Computed values

Calculations on CaAg2Zn2(100) (#139) (4.1 Å thick) with HSE06 hybrid DFT (remark: doubtful: it includes the strain energy of another functional's geometry) yield a surface energy of 0.74 J/m2.

Calculations on Nb2WTiC4(11-20) (#160) (7.7 Å thick) with DFT (PBEsol) yield a surface energy of 3.37 J/m2.

With r2SCAN meta-GGA, we obtain for Zn_Ag (next to 9 Ag and 3 Au) in AuAg5 (#189) (on 1 of 30 sublattice sites) a lattice constant a of 5.003 Å, a lattice constant c of 4.779 Å, a mean distance from the doped site to its 12 nearest neighbours of 2.876 Å and a change in volume per atom of -0.392 %.

With DFT (PBEsol), we obtain for the (110) surface of Mn2CoAl (P4mm) (6.0 Å film) (remark: doubtful: a reported test of magnetic order or of stability may not show what is said of it) a net moment of 0.24 μB/atom.

Calculations on CdTiTeO6 (#149) with HSE06 hybrid DFT yield a lattice constant a of 5.145 Å, a lattice constant c of 4.849 Å, a density of 5.735 g/cm³, a mean distance to the nearest neighbour of 1.969 Å and a shortest distance between two atoms of 1.916 Å.

With SevenNet-0 (machine-learned potential), we obtain for In_V in HfVS4 (#164) (on 1 of 6 sublattice sites) (remark: doubtful: it includes the strain energy of another functional's geometry) a substitution energy of 1.08 eV.

With EAM (force field), we obtain for Ag6Cu (#166) a bulk modulus of 110 GPa.

With HSE03, we obtain for a 2D sheet of Pb2HgO2Cl2 (#12) (2L) an electron affinity of 3.14 eV.

Calculations on CaPtPdGe2 (#119) with r2SCAN meta-GGA yield a density of states within about 0.4 eV of the Fermi level of 0.482 states/eV per atom.

Calculations on La2BiTe(11-20) (#166) (9.2 Å thick) with MVS yield a work function of 3.01 eV.

Calculations on the (001) surface of Mg2IrZn2 (C2/c) (9.9 Å film) with DFT (PBEsol) yield a surface energy of 1.30 J/m2.

With SevenNet-0 (machine-learned potential), we obtain for Ag2SiTe3 (#36) a shear modulus (Hill average) of 7.96 GPa, a Young's modulus (Hill average) of 22.29 GPa, a Poisson's ratio (Hill average) of 0.400, a longitudinal speed of sound in a polycrystal of 2.935 km/s, a transverse speed of sound in a polycrystal of 1.199 km/s and an elastic Debye temperature of 128.2 K.